Compound & Symmetry & lab value & Functional & Remark & Result \\
\hline
MgIn2S4 & Fd-3m & density 4.132 g/cm³ (spinel, X-ray density) & r2SCAN & - & calculated density 4.03 g/cm³; formation energy with respect to competing phases -10 meV atom⁻¹; E$_{coh}$ 3.66 eV/atom \\
Al1 Pb3 Zr5 & P6$_3$/mcm & - & r2SCAN & - & calculated density 9.15 g/cm³; formation energy with respect to competing phases -26 meV atom⁻¹; E$_{coh}$ 4.95 eV/atom; total density of states (TDOS) at E$_F$ 0.64 per eV per atom \\
Fe12 Gd2 P7 & Pm & - & r2SCAN & - & calculated density 7.32 g/cm³; formation energy with respect to competing phases 40 meV atom⁻¹; E$_{coh}$ 4.72 eV/atom; total density of states (TDOS) at E$_F$ 0.47 per eV per atom \\
F1 O3 Se1 Tm1 & P2$_1$/c & - & G0W0@r²SCAN & 4f levels left out & calculated direct–fundamental quasiparticle gap difference (G₀W₀, electron–hole interaction neglected) 0.16 eV \\
Cs1 F6 La1 Sr1 & I4mm & - & PBE0 & - & total magnetic moment per atom 0.00 μB per atom \\
As2 O6 Sr1 & P6$_3$/mcm & - & r2SCAN & - & lattice contribution to the thermal conductivity at 300 K, maximized over direction (Boltzmann equation, r2SCAN functional) 18.81 W/(m K) \\
Fe1 K1 Mo2 O8 & P-3m1 & - & Meep, on r²SCAN+U with the gap of HSE06 & - & wire-grid polarizer extinction ratio at 248 nm 9.6 dB; optical transmission through the wire-grid polarizer (WGP) at 248 nm 67 % \\
As1 I2 La2 & P-3m1 & - & r²SCAN+rVV10, harmonic & - & r2SCAN minimum phonon frequency ω$_{min}$ over cell-doubling modes (< 0 if imaginary) 13 cm-1; highest Γ-point phonon frequency without LO-TO splitting (r2SCAN) 184 cm-1; lowest Γ-point optical phonon frequency (r2SCAN, negative if imaginary) 56 cm-1; ⟨ω$_{ph}$⟩ (r2SCAN) 104 cm-1; E$_{ZPE}$ (r2SCAN) 19.3 meV atom⁻¹; ratio of upper to lower edge energy of the lowest-energy phonon gap with the r2SCAN meta-GGA (taken as 1 if gapless) 1 \\
Cd1 Mg1 S1 Te1 & P3m1 & - & r²SCAN+rVV10 & - & calculated density 4.33 g/cm³; formation energy with respect to competing phases 149 meV atom⁻¹; E$_{coh}$ 3.14 eV/atom \\
P4 Sr3 & Fdd2 & - & strained cells' levels (r²SCAN, without spin-orbit coupling) & - & deformation potential constant E$_1$ for electrons 2.5 eV \\
Al1 Pt1 Th1(21-30) slab & P-62m & - & r2SCAN & - & surface energy σ 1.54 J/m2 \\
Br1 Pd1 & R-3m & - & optB86b-vdW & - & total magnetic moment per atom 0.00 μB per atom \\
Ni9 Tc7 & I4/mmm & - & r2SCAN & - & total magnetic moment per atom 0.34 μB per atom \\
In3AlP4 & P-43m & - & Boltzmann equation in r²SCAN+rVV10 & - & κ$_L$ anisotropy (max/min) at 300 K from the r²SCAN phonon BTE 1.00; minimum principal component of κ$_{ph}$(300 K) from the BTE at the r²SCAN level 37.70 W/(m K); mean fractional phonon linewidth ⟨Γ/ω⟩ at T = 300 K from vdW-corrected r²SCAN 0.5 %; BTE-calculated mean phonon thermal conductivity κ$_{ph}$ at 300 K using the r²SCAN functional 37.70 W/(m K) \\
Sc2CO & R-3m & - & r²SCAN+rVV10 & - & shear modulus 131 GPa; Young's modulus 315 GPa \\
S6 Si1 Sn4 & Cc & - & r²SCAN+rVV10 & - & bulk elastic modulus 21 GPa \\